First-principles data

Task: estimate the r2SCAN result for a Zn atom (bonded to 3 O; to 4 O without the defect; 2.55 Å from the defect) at an O vacancy holding two H (charge +2; as one H on metal and a hydroxyl; the missing O was bonded to 2 In and 1 Zn; nearest metals In at 2.0 Å, Zn at 2.5 Å, Zn at 2.8 Å, Zn at 3.7 Å and Ga at 4.0 Å) in a-InGaZnO4 (low density, 4.75 g/cc) (remark: such values missed their lab check; a learned potential made the glass; includes a lasting rearrangement of the glass).
Answer: quadrupole coupling C_Q of ⁶⁷Zn 56.8 MHz and field-gradient asymmetry η 0.39

Task: estimate the r2SCAN result for a Zn atom (bonded to 4 O at 1.87 to 2.06 Å) in a-InGaZnO (In:Ga:Zn = 1:3:2) (defect-free, quenched sample 3) (remark: such values missed their lab check; a learned potential made the glass).
Answer: quadrupole coupling C_Q of ⁶⁷Zn 26.6 MHz and field-gradient asymmetry η 0.77

Q: What does r2SCAN give for a Zn atom (bonded to 4 O; 3.14 Å from the defect) at an O vacancy (charge +2; the missing O was bonded to 1 Ga and 3 Zn; nearest metals Zn at 2.1 Å, Ga at 2.3 Å, Zn at 2.5 Å, Zn at 2.6 Å and Zn at 3.1 Å) in amorphous In-Ga-Zn oxide (In:Ga:Zn = 1:3:6) (remark: such values missed their lab check; a learned potential made the glass; includes a lasting rearrangement of the glass; the sign means little, as η is near 1)?
A: The quadrupole coupling C_Q of ⁶⁷Zn is 16.5 MHz and the field-gradient asymmetry η is 0.91.

Task: estimate the LAK on r2SCAN geometries result for a Zn atom (bonded to 4 O; 3.47 Å from the defect) at an O vacancy holding one H (charge -1; as H on metal; the missing O was bonded to 1 In, 1 Ga and 2 Zn; nearest metals Ga at 1.7 Å, Zn at 2.1 Å, In at 2.5 Å, Zn at 2.9 Å and Zn at 3.5 Å) in a-InGaZnO (In:Ga:Zn = 4:2:3) (remark: such values missed their lab check; a learned potential made the glass; it may ionize in a larger cell; metals trap two of the electrons, and in HSE06 such forms are almost never as stable as charge +1; the sign means little, as η is near 1).
Answer: quadrupole coupling C_Q of ⁶⁷Zn 5.2 MHz

Q: What does HSE06 on r2SCAN geometries give for a Zn atom (with a share of the trapped electrons; neighbours O at 1.96, 1.99 and 2.04 Å; nearest metal Zn at 2.48 Å; 2.11 Å from the defect) at an O vacancy holding one H (charge -1; as H on metal; the missing O was bonded to 1 In, 1 Ga and 2 Zn; nearest metals Zn at 1.6 Å, In at 1.6 Å, Zn at 2.1 Å, Zn at 2.4 Å and Ga at 2.9 Å) in amorphous In-Ga-Zn oxide (In:Ga:Zn = 1:1:4) (remark: such values missed their lab check; a learned potential made the glass; it may ionize in a larger cell; metals trap two of the electrons, and in HSE06 such forms are almost never as stable as charge +1)?
A: The quadrupole coupling C_Q of ⁶⁷Zn is 27.6 MHz and the field-gradient asymmetry η is 0.16.

Task: estimate the HSE06 on r2SCAN geometries result for a Zn atom (bonded to 4 O; 3.70 Å from the defect) at an O vacancy (charge 0; the missing O was bonded to 4 Zn; nearest metals Zn at 1.5 Å, Zn at 1.9 Å, Zn at 2.2 Å, Zn at 2.3 Å and Zn at 3.3 Å) in amorphous InZnO_x (In/Zn = 1/3) (remark: such values missed their lab check; a learned potential made the glass; includes a lasting rearrangement of the glass; the sign means little, as η is near 1).
Answer: quadrupole coupling C_Q of ⁶⁷Zn 22.8 MHz

Q: What does LAK on r2SCAN geometries give for a Zn atom (bonded to 4 O; to 5 O without the defect; 2.41 Å from the defect) at an O vacancy (charge +2; the missing O was bonded to 4 Zn; nearest metals Zn at 2.0 Å, Zn at 2.4 Å, Zn at 2.4 Å, Zn at 2.5 Å and Zn at 3.2 Å) in amorphous In-Zn oxide (In:Zn = 1:5) (remark: such values missed their lab check; a learned potential made the glass; includes a lasting rearrangement of the glass)?
A: The quadrupole coupling C_Q of ⁶⁷Zn is 23.0 MHz.

Task: estimate the HSE06 on r2SCAN geometries result for a Zn atom (bonded to 5 O; 3.13 Å from the defect) at interstitial H (charge -1; as H on metal; nearest metals Zn at 1.7 Å, In at 1.9 Å, In at 2.9 Å, Zn at 3.1 Å and In at 3.5 Å) in a-InGaZnO (In:Ga:Zn = 5:1:3) (remark: such values missed their lab check; a learned potential made the glass; usually not the lowest form at this charge; includes a lasting rearrangement of the glass).
Answer: quadrupole coupling C_Q of ⁶⁷Zn 25.6 MHz